First-principles data

| formula | space group | system | theory | remark | formation energy [eV] |
|---|---|---|---|---|---|
| GeSb2SeTe3 | R3m | neutral Se vacancy (VSe), 28-atom supercell, -1.5% in-plane biaxial strain, (0001)-oriented in the ordered crystal's frame, pure-element reservoirs | LDA | doubtful: it includes the strain energy of another functional's geometry | 1.69 |
| TaSi4C5 | P3m1 | neutral antisite Si on the Ta sublattice (SiTa), 40-atom supercell, referenced to the pure elements | PBEsol | - | -0.52 |
| ordered In0.5GaAl0.5O3 | R3 | neutral antisite Al on the In sublattice (AlIn), 40-atom supercell, referenced to the pure elements | r2SCAN+D4 | doubtful: it includes the strain energy of another functional's geometry | -3.01 |
| B2NP | Cm | neutral native N interstitial (N_i), 36-atom supercell, referenced to the pure elements | r2SCAN | doubtful: it includes the strain energy of another functional's geometry | 2.86 |
| ordered In0.5Al0.5Sb | P-4m2 | neutral antisite Al on the In sublattice (AlIn), 32-atom supercell, referenced to the pure elements | MACE-MPA-0 (machine-learned potential) | - | -0.04 |
| In3Ga3P5As | P3m1 | neutral antisite As on the Ga sublattice (AsGa) (site 1 of 3), 36-atom supercell, referenced to the pure elements | PET-OMAD-S+D3(BJ) (machine-learned potential) | - | 1.97 |
| Zr3Ge3N8 | R3 | neutral N vacancy (next to 1 Ge and 2 Zr), 28-atom cell, from the pure elements | LDA | doubtful: it includes the strain energy of another functional's geometry | 3.26 |
| Si2CGe | R3m | neutral C vacancy (VC), 28-atom supercell, referenced to the pure elements | rSCAN | doubtful: it includes the strain energy of another functional's geometry | -0.55 |
| ordered Zr0.5Ti0.5N | P4/mmm | neutral Zr vacancy (VZr), referenced to the elemental phases, 32 atoms per supercell, biaxial ε_∥ = +1.5% in (001) | PBEsol | - | 4.36 |
| Bi3SbSeTe5 | P1 | neutral Bi vacancy (site 2 of 3), 30-atom cell, from the pure elements | r2SCAN+D3(BJ) | doubtful: it includes the strain energy of another functional's geometry | 2.24 |
| Sn3GeSi2 | P3m1 | neutral Ge vacancy (VGe), 24-atom supercell, referenced to the pure elements | SevenNet-0 (machine-learned potential) | - | 0.87 |
| Ti5Ge3 | P63/mcm | neutral Ge vacancy (VGe), 32-atom cell, Ge-rich growth conditions | r2SCAN | - | 4.14 |
| TaTiB4 | P6/mmm | neutral B vacancy, 24-atom cell, from the pure elements | r2SCAN | doubtful: it includes the strain energy of another functional's geometry | 1.07 |
| magnesium metagermanate ilmenite | - | neutral Mg vacancy (VMg), 40-atom supercell, referenced to the pure elements | LAK | doubtful: it includes the strain energy of another functional's geometry | 9.78 |
| TaNbGa6 | C2/m | neutral Ga vacancy (next to 8 Ga, 1 Nb and 3 Ta), 24-atom cell, from the pure elements | SevenNet-l3i5 (machine-learned potential) | - | 1.05 |
| ordered InSe0.5S0.5 | - | neutral S vacancy (VS) in a sheet, 36-atom supercell, referenced to the pure elements | MACE-MPA-0 (machine-learned potential) | - | 2.42 |